First-principles data

[ωB97M-V/SMD//B3LYP-D4 with no outer waters] As(C3H2O4)(OH)2⁻ (aq), seesaw, singlet, ligand bound by 2 carboxyl O; ligand, in any protonation state: malonate: lowest As–O(carboxyl) Wiberg bond index = 0.14, largest Wiberg bond index between As and a carboxyl O of the ligand = 0.59, lowest As–OH WBI = 0.80, highest Wiberg bond index (WBI) between As and a hydroxide ligand = 0.82